trigonal CdHg₃Zn₂S₆ (space group P3m1, no. 156) / DFT (PBEsol) (remark: doubtful) / lattice contribution to the c-axis thermal conductivity at 300 K 0.929 W/mK
Hg3Zn3S4Se2 (space group P3m1) / DFT (PBEsol) (remark: doubtful) / lattice contribution to the c-axis thermal conductivity at 300 K 1.018 W/mK